Simulation summary

When H diffusion along the symmetrical [11̄0] tilt boundary (Σ = 3, (111) boundary plane) in face-centred cubic Rh is calculated with r2SCAN (remark: this method missed its lab check), the energy difference between substitutional H and the most stable state of H there is 1.21 eV and the interstitial H energy relative to the most stable H site there is 0.00 eV.